Computed values

1. samarium ditelluride (P4/nmm, No. 129): r2SCAN+rVV10 bulk modulus 64 GPa
2. barium oxalate (P$\bar{1}$, No. 2): DFT (r2SCAN) bulk modulus 43 GPa
3. CrV$_{2}$P$_{3}$O$_{12}$ (C2/c, No. 15): r2SCAN+U bulk modulus 160 GPa
4. LaMgZr2 (P4mm): DFT (r2SCAN) bulk modulus 53 GPa